Ca2AlVO6 (space group Fm-3m) was studied in PET-MAD-S 1.6 (machine-learned potential) (remark: without LO-TO splitting), where its highest Γ-point phonon frequency equals 888 1/cm.
Pb₆S₅Se (space group C2/m) was studied in r²SCAN (remark: without LO-TO splitting), where its highest Γ-point phonon frequency equals 222 1/cm.
ZrSc₂Ba₃O₉ (space group P3̄m1) ((112̄0)-plane biaxial strain: +4.5%) was studied in r²SCAN (remark: without LO-TO splitting), where its highest Γ-point phonon frequency equals 664 1/cm.
Within r2SCAN+D3(BJ), WTaCSe₂ (space group P3m1) (remark: without LO-TO splitting) is found to have a highest Γ-point phonon frequency of 634 1/cm.